{"formula": "Pd2PtCu", "sg": "Cmmm", "xc": "r2SCAN", "density of Pt d states at the Fermi level [per eV per Pt atom]": 1.2}